Calculated properties

Al3GaN2AsP (space group Cm, No. 8) was studied in N12, where its average volume per atom equals 15 Å3/atom.
Within hybrid DFT (HSE06), SrTaNO2 (space group P4mm, No. 99) (remark: doubtful: two programs disagree under PBEsol) is found to have a calculated energy gap of 2.6 eV. Experiment gives SrTaNO2 (I4/mcm) a band gap of 2.1 eV.